Calculated properties

NbW3S4Se4 [No. 156], neutral W monovacancy (site 2 of 3), supercell size: 36 atoms, reference: pure elements by PBE+D3(BJ) => formation enthalpy 5.4 eV
GaAlP2 [No. 156], (11-20) facet, 9.6 Å thin film by rSCAN => IP 5.9 eV
gamma-TeO2, (010) facet, 10.2 Å thin film by MS2 => IP 6.0 eV
InGaN2 [No. 31], (100) facet, 8.5 Å thin film by PET-OMat-S (machine-learned potential) => surface formation energy 1.3 J/m^2